Simulation summary

Calculations on trigonal ZnMnO2 (space group P3m1, No. 156) with DFT (r2SCAN) yield a formation enthalpy of -1.75 eV atom⁻¹.